Simulation summary

RPBE//rev-vdW-DF2 predicts that CH3CCH bound to the silicon-terminated (10-11) face of hexagonal-phase MoSi2 (remark: the same calculation in rev-vdW-DF2 missed its lab check on binding energies) has a free energy of adsorption with harmonic vibrational contributions at 200 °C and 10 Pa of -0.32 eV, a free energy of adsorption with harmonic vibrational contributions at 300 °C and 10 Pa of -0.04 eV and a free energy of adsorption with harmonic vibrational contributions at 400 °C and 10 Pa of 0.24 eV.
transition-state theory on r2SCAN+rVV10 predicts that tetrakis(dimethylamido)molybdenum adsorbed on bare Mo(110) slab (1.12 nm² cell) (remark: the adsorbed molecule has a nearly broken bond) has an Arrhenius parameter E_a of molecular desorption at 250 °C of 4.29 eV, a log10 of the pre-exponential factor for molecular desorption in s⁻¹ at 250 °C of 22.2, a common logarithm of k_des in s⁻¹ for the molecularly adsorbed species leaving intact at 150 °C of -28.9, a common logarithm of k_des in s⁻¹ for the molecularly adsorbed species leaving intact at 250 °C of -19.1, a common logarithm of k_des in s⁻¹ for the molecularly adsorbed species leaving intact at 350 °C of -12.5 and a common logarithm of k_des in s⁻¹ for the molecularly adsorbed species leaving intact at 450 °C of -7.8.
transition-state theory on r2SCAN+rVV10 predicts that methoxo(methyl)bis(methylcyclopentadienyl)hafnium adsorbed on a full inhibitor layer of butylphosphonic acid (bound by BuPO3H2 → PC4H10O3* + ½ H2; 5.4 per nm²) on bare W(110) slab (1.48 nm² cell, gas at 10 Pa) (remark: not checked against measurements; with estimated vibrations) has a log10(θ) at adsorption-desorption equilibrium for the intact molecule, 250 °C, reactions ignored of -9.8.
rev-vdW-DF2//r2SCAN+rVV10 predicts that the reaction 1/2 Cl2(g) → Cl(surface) on initially bare Pt(111), after adsorbing 3.7 Cl per nm² (0.80 nm² cell) (remark: r2SCAN+rVV10 missed its lab check; r2SCAN+rVV10's magnetism here may be an artefact) has a mean ΔE_rxn from zero up to this coverage of -1.40 eV and an interval-averaged reaction energy (coverage from 1.2/nm² to the current coverage) of -1.38 eV.
ωB97X-D3(BJ) predicts that the gas-phase reaction Si(CH3)2(N(CH3)2)2 + SiH3NHSiH3 → Si(CH3)2(N(CH3)2)(N(SiH3)2) + HN(CH3)2 (second reactant: a molecular model of an imide bridge; surface modeled: silicon nitride) has an entropy of activation at 298 K with respect to the free reactants (singlet channel, 1 bar standard state) of -227.2 J/(mol K) and a zero-point energy of the singlet transition state relative to the separated reactants of 16.6 kJ/mol.
ωB97M-V//r2SCAN+rVV10 predicts that H2 adsorbed on a full inhibitor layer of acetic acid (bound by AcOH + NH2* → C2H3O2* + NH3; 4.3 per nm²) on a-Si3N4 slab terminated by NH2 (4.3 nm⁻²) and NH (4.3 nm⁻²) (1.16 nm² cell) (remark: r2SCAN+rVV10 missed its lab check on layers' densities and losses; one patch of a glass that a learned potential made; the slab has a lower form) has a molecular adsorption energy, E(surface + molecule) − E(surface) − E(molecule) of -0.12 eV.
ωB97M-V/SMD//B3LYP-D4 gives the reaction of the HF2⁻ anion with Ti(OH)3–OTi(OH)3 (model compound for TiO2) that cleaves the Ti–O linkage in water (3 further explicit waters, etchant at 1 mol/L, a path on which the metal first binds the new group) (remark: this method missed its lab check; includes the metal's uptake of water; the metal may hold too few waters; forms with a further bridge, which can be much lower, were left out) a relative Gibbs energy of IM3 (bond unbroken, new non-aqua ligand on the metal center, separated reactants = 0, 25 °C) of -27.3 kJ/mol, a G(TS4) − G(separated reactants) for Ti-O cleavage at 25 °C of -8.1 kJ/mol and a free energy of the product complex with respect to the isolated reactants at 25 °C of -27.1 kJ/mol.
rev-vdW-DF2 gives adsorbed CH3C(CH)O on Ir(111) a nearest-neighbour C_ads–Ir_surf distance of 2.11 Å, a nearest-neighbour O_ads–Ir_surf distance of 2.08 Å, a maximum C–H bond distance in the adsorbate of 1.10 Å, a r_max(C–C), adsorbate-internal bonds of 1.50 Å and a r(C–O) within the adsorbate of 1.27 Å.
CCSD(T)//ωB97M-V gives the gas-phase reaction SiI(CH3)3 → Si(CH2)(CH3)2 + HI (remark: the same calculation in ωB97M-V missed its lab check on main-group barriers; the saddle lies below the separated products) an enthalpy of activation at 298 K for a single step of 292.1 kJ/mol.
rev-vdW-DF2 gives cyclo[CH(SiH)CHCHCHCH]* → cyclo[CH(Si)CHCHCHCH]* + H* on Co/Si-terminated CoSi(100) (remark: this method missed its lab check) an energy barrier for the surface reaction from the adsorbed initial state of 0.38 eV.
HSE06 on r2SCAN geometries predicts that an O atom (bonded to 2 In and 1 Ga at 1.83 to 2.20 Å) in a-In–Ga–Zn–O with cation ratio In:Ga:Zn = 2:2:1 (defect-free, quenched sample 6) (remark: such values missed their lab check; a learned potential made the glass) has a ¹⁷O quadrupole coupling C_Q (eQV_zz/h) of 4.03 MHz.
r2SCAN+rVV10 predicts that Y-doped wurtzite Al0.75Sc0.25N with Y on 8.33% of cation sites ((0001) film at -1% biaxial strain, one quasi-random Al32Sc12Y4N48 cell) (remark: not checked against measurements) has a longitudinal sound velocity v_33^D of 8.85 km/s.
DFT (PBEsol) predicts that a single Mo adatom on one layer of pseudomorphic Co on Ru(0001) (remark: the added element's arrangement is assumed) has a nearest-neighbour distance to Co at the saddle point for the most facile hop of 2.11 Å, a Δz from the clean surface's topmost atom, at the saddle point of the hop with the lowest activation energy of 1.21 Å, a Bader charge at the saddle point for the most favorable hop of 0.39 e and a size of the adatom's Hirshfeld spin moment at the activated state of the easiest hop of 0.52 μ_B.
HSE06 on r2SCAN geometries gives a Zn atom (bonded to 4 O; 3.60 Å from the defect) at interstitial H (charge -1; as H on metal; nearest metals Zn at 1.7 Å, Zn at 1.8 Å, Zn at 2.4 Å, Zn at 2.6 Å and Zn at 2.6 Å) in a-In–Ga–Zn–O with cation ratio In:Ga:Zn = 1:1:4 (remark: such values missed their lab check; a learned potential made the glass; usually not the lowest form at this charge) a ⁶⁷Zn NQCC (C_Q) of 12.1 MHz.
transition-state theory on r2SCAN+rVV10 gives bis(ethylcyclopentadienyl)ruthenium adsorbed on a full inhibitor layer of butanethiol (bound by BuSH + OH* → C4H9S* + H2O; 3.3 per nm²) on OH-terminated amorphous HfO2 (6.7 OH nm⁻²) (1.19 nm² cell) (remark: not checked against measurements; one patch of a glass that a learned potential made; with estimated vibrations) an Arrhenius parameter E_a of molecular desorption at 250 °C of 0.70 eV, a log10 of the pre-exponential factor for molecular desorption in s⁻¹ at 250 °C of 18.2, a common logarithm of k_des in s⁻¹ for the molecularly adsorbed species leaving intact at 150 °C of 9.9, a common logarithm of k_des in s⁻¹ for the molecularly adsorbed species leaving intact at 250 °C of 11.5 and a common logarithm of k_des in s⁻¹ for the molecularly adsorbed species leaving intact at 350 °C of 12.6.
ωB97M-V/SMD//B3LYP-D4 with no outer waters gives the aqueous conversion of [HfF5(H2O)2]⁻ (pentagonal bipyramidal, singlet) to [HfF5(H2O)]⁻ (octahedral, singlet) (balanced by liquid water) (remark: not checked against measurements) a standard Gibbs energy change at 25 °C of -18.3 kJ/mol.
RPBE//rev-vdW-DF2 gives the Mo2N(001) slab (β phase, Mo/N termination) with C6H6 adsorbed (remark: the same calculation in rev-vdW-DF2 missed its lab check) a surface binding energy of the adsorbate, E_b (negative if bound) of -0.90 eV and a ΔE_f [CH4(g)/H2(g) reference] of 6.10 eV.
r2SCAN on r2SCAN+rVV10 geometries predicts that a C atom (in C2H5; bonded to 3 H and C) of reacted AlEt3 (split into C4H10Al (on Si) and C2H5 (on Si)) on adsorbate-free Si(100) with buckled Si-Si dimers in a p(2×2) arrangement (coverage 0.85 per nm²) (remark: other products may be lower) has a ground-state QTAIM charge of C of 0.05 e, a Bader charge of C with the core hole (hole charge included) of -1.09 e and a core-hole-induced increase in the adsorbate's Bader electron count (overestimates CT) of 0.17.
DFT (PBEsol) gives a pseudomorphic Co film on Ru(0001) (remark: the same calculation in r2SCAN+rVV10 missed its lab check on wetting) a formation energy per atom of monolayer 1 relative to the unstrained bulk metal (negative = wetting) of 0.12 eV, a layer-resolved formation energy per atom, ML 2, relative to unstrained bulk metal of 0.14 eV, a layer-resolved formation energy per atom, ML 3, relative to unstrained bulk metal of 0.26 eV, a Δγ = (E_ML/sub − E_sub − N E_bulk)/A of 0.32 J m-2, a first-layer binding energy per atom with respect to isolated gas-phase atoms (positive if bound) of 5.70 eV and a ΔE_bury per atom (first ML beneath one substrate layer) of 0.29 eV.
PBEsol + defect scattering theory gives the Cl_i defect in yttrium monosilicide (Cmcm, orthorhombic) (remark: not checked against measurements) a direction-averaged residual resistivity per atomic percent in the dilute limit of 36.3 μΩ cm per at.%.
scalar-relativistic r2SCAN gives an isolated neutral H–Y atom pair (lowest electronic state found, relative to the separate atoms) (remark: not checked against measurements) an energy relative to the separated atoms at R = 0.25 Å of 516.0 eV, an energy relative to the separated atoms at R = 0.3 Å of 355.5 eV, an energy relative to the separated atoms at R = 0.35 Å of 257.8 eV, an energy relative to the separated atoms at R = 0.4 Å of 192.1 eV, an energy relative to the separated atoms at R = 0.45 Å of 145.2 eV and an energy relative to the separated atoms at R = 0.5 Å of 110.7 eV.
optB88-vdW//rev-vdW-DF2 gives AlBr(ad) + H(ad) → Al(ad) + HBr(ad) on Al/Sc-terminated Al3Sc(111) (remark: the same calculation in rev-vdW-DF2 missed its lab check; only an estimate, as no saddle converged; the top lies below the separated reactants or products) an activation energy relative to the separately adsorbed reactants of 1.70 eV.
r2SCAN meta-GGA predicts that the CsCl-type RhAl(110) / 8 N atoms per nm² / CsCl-type RhAl(110) junction (listed from the bottom up, close-packed rows parallel) (remark: an idealized interface) has a net Bader charge of the N normalized to interface area of -15.9 e/nm².
ωB97M-V//ωB97X-D3(BJ) gives the reaction MoO2F2(g) + SiH2Cl2(g) → MoO2(SiHCl2)F(g) + HF(g) (remark: not checked against measurements) a ΔH‡(298 K) relative to separated reactants on the singlet surface of 178.7 kJ/mol.
PBE0-D3(BJ)//ωB97X-D3(BJ) gives gaseous La(iPr-fmd)2⁻ (singlet, anion of: bis(N,N'-diisopropylformamidinato)lanthanum) a relative electronic energy of the triplet (singlet = 0) of 0.19 eV.
CCSD(T)//ωB97X-D3(BJ) predicts that the gas-phase ion-pair formation e⁻ + NHCl → NH⁺ + Cl⁻ + e⁻ (remark: not checked against measurements; a ground state's spin is unsure; spin-contaminated) has a 0 K thermochemical limit for the reaction of 12.54 eV.
DD-RSH-CAM gives the Ru_Mo defect in 3R-molybdenum disulphide (R3m, rhombohedral) (remark: a lower state may be missing) a zero-phonon line for hole capture in charge state -1 of 1.04 eV, a relaxation energy for hole capture in charge state -1 of 0.12 eV, an avg. phonon energy (h⁺ capture at q = -1) of 29 meV, a lower-bound Huang-Rhys factor for capture of a hole by the defect with charge -1 of 4.3, a classical barrier for nonradiative hole capture in charge state -1 of 1.67 eV and a vertical emission energy for radiative hole capture by the -1 state of 0.91 eV.
B2GP-PLYP-D3(BJ)//ωB97X-D3(BJ) gives dissociative ionization of gaseous ReO2Cl into ReOCl + O⁺ + 2 e⁻ by electron impact (remark: not checked against measurements) a 0 K thermochemical limit for the reaction of 20.67 eV.
HSE06 on r2SCAN geometries predicts that a Ga atom (neighbours O at 1.81, 1.86, 1.87 and 1.91 Å; nearest metal Ga at 3.05 Å; 4.68 Å from the defect) at an O vacancy (charge +1; the missing O was bonded to 1 Ga and 3 Zn; nearest metals Ga at 1.8 Å, Zn at 2.1 Å, Zn at 2.7 Å, Ga at 2.8 Å and Zn at 3.1 Å) in amorphous ternary oxide containing gallium and zinc in a mole ratio of 1 to 1 (remark: not checked against measurements; a learned potential made the glass; this method's Ga and In couplings were 30 to 70% too small in two measured radicals; the isotropic part lacks core polarization; this form is never the stable one in HSE06) has an isotropic component of the ⁶⁹Ga hyperfine coupling tensor of 45.6 MHz, a principal ⁶⁹Ga hyperfine coupling constant of smallest magnitude of 43.2 MHz, a ⁶⁹Ga hyperfine principal value (intermediate in magnitude) of 43.8 MHz and a largest-magnitude ⁶⁹Ga A-tensor principal component of 49.8 MHz.
ωB97M-V//ωB97X-D3(BJ) gives Cl⁻ production by DEA to gas-phase SnOCl with SnO as the neutral fragment (remark: not checked against measurements) a 0 K thermochemical limit for the reaction of -1.57 eV.
r2SCAN meta-GGA gives an In atom (bonded to 5 O and 1 H; to 6 O without the defect; 1.83 Å from the defect) at interstitial H (charge -1; as H on metal; nearest metals Zn at 1.6 Å, In at 1.8 Å, Zn at 3.0 Å, Ga at 3.2 Å and In at 3.3 Å) in amorphous InGaZnO4 (cooled at 270 K/ps) (remark: not checked against measurements; a learned potential made the glass; usually not the lowest form at this charge; includes a lasting rearrangement of the glass; without the cell's charged background, about 0.2 eV higher per unit of positive charge; with the core hole its sign may differ) an initial-state chemical shift of the In 1s binding energy from its mean in the defect-free film of 0.06 eV and an initial-state In 1s core-level binding energy shift relative to the same atom in the defect-free structure of 0.17 eV.
ωB97M-V/SMD//B3LYP-D4 with no outer waters gives the aqueous conversion of [Fe(C2H8NO)2(OH)2(H2O)2]³⁺ (octahedral, sextet, ligand bound by 2 alcohol OH, protonated at amine N ×2 and coordinated alcohol O ×2) to [Fe(C2H7NO)2(H2O)3]³⁺ (octahedral, sextet, ligand bound by 1 alcohol O, 1 alcohol OH and 1 amine N, protonated at amine N and coordinated alcohol O) (balanced by liquid water; ligand, in any protonation state: ethanolamine) (remark: not checked against measurements) a standard Gibbs energy change at 25 °C of -0.2 kJ/mol.